Computed values

PBEsol predicts that La2NiRuO6 (P21/c) has a calculated band gap of 0.0 eV.
PBEsol gives TaCo2Ni (R-3m) (remark: without LO-TO splitting) an ω_max(Γ) of 300 cm⁻¹.